Task: estimate the HSE06 result for Rh4Zn3P [I4/mmm].
Answer: density of states N(E) averaged over approximately E_F ± 0.2 eV 0.152 states/eV per atom

Q: What does HSE06 give for Pt2PbGe2 [P6_3/mmc]?
A: The mean atomic volume is 20 A^3/atom.

Q: What does PBEsol+U give for GdYP2 [R-3m] (biaxial ε_∥ = +2.4%, (0001) plane)?
A: The density of states N(E) averaged over approximately E_F ± 0.2 eV is 0.121 states/eV per atom, the spin polarization ratio near the Fermi energy is 8.78 % and the highest spin magnetic moment among all atomic sites is 7.037 μB.

Q: What does HSE06+D3(BJ) give for TiTa2WS8 [P2/m]?
A: The calculated band gap is 0.0 eV.

Task: estimate the r²SCAN result for Fe6IrSi [R-3m] (remark: doubtful: two programs disagree under PBEsol).
Answer: density of states N(E) averaged over approximately E_F ± 0.2 eV 0.626 states/eV per atom and spin polarization ratio near the Fermi energy -36.82 %

Q: What does PBEsol+SOC give for VSe (vanadium(II) selenide) [P6_3/mmc] (+1.6% axial strain in the [1-100] direction) (remark: not the ground state)?
A: The magnetic moment is 1.3 μB/atom.

Q: What does r²SCAN give for Ni2AgAl3 [P3m1]?
A: The lattice constant a is 2.779 angstrom, the c-axis length is 12.37 angstrom, the density is 6.145 g/cm^3 and the ⟨d_NN⟩ is 2.486 angstrom.

Q: What does r²SCAN give for NaSbV4O12 [P-1]?
A: The conduction-band effective mass is 3.52 mₑ.

Q: What does r²SCAN+D3(BJ) give for C4H10N4S2 [P-1] (under 4 GPa) (remark: doubtful)?
A: The hole effective mass (harmonic mean over directions) is 1.922 mₑ.

Task: estimate the r²SCAN result for V9Nb2 [C2/m] (at 9 GPa).
Answer: mean atomic volume 14 A^3/atom

Q: What does r²SCAN give for HfCuPb [Pnma] (biaxial ε_∥ = +1%, (100) plane)?
A: The calculated band gap is 0.0 eV.

Q: What does rVV10 give for HfSnSeTe3 [Pm]?
A: The E_form is -0.5 eV/atom.

Q: What does PET-OMat-S (machine-learned potential) give for Mg2Zn2STe3 [R3m]?
A: The arithmetic mean of the Voigt and Reuss shear moduli is 15.38 GPa, the Hill-averaged Young's modulus is 40.84 GPa, the c11 is 59.32 GPa, the c12 is 29.26 GPa, the c13 is 24.58 GPa and the c33 is 80.70 GPa.

Q: What does r²SCAN give for Pb3HgTe4 [P4/mmm] (at 4 GPa)?
A: The mean atomic volume is 31 A^3/atom.

Q: What does PBEsol give for NaCa4Ta3O12 [Im-3m]?
A: The mean atomic volume is 13 A^3/atom.

Q: What does r²SCAN+D3(BJ) give for CrCl2 (chromium dichloride) [Cmc2_1] (remark: not the ground state; doubtful: two programs disagree under rVV10)?
A: The highest spin magnetic moment among all atomic sites is 3.593 μB.
In experiments on CrCl2 (Pnnm), the ordered moment is 3.68 μB (for Cr, 4.2 K).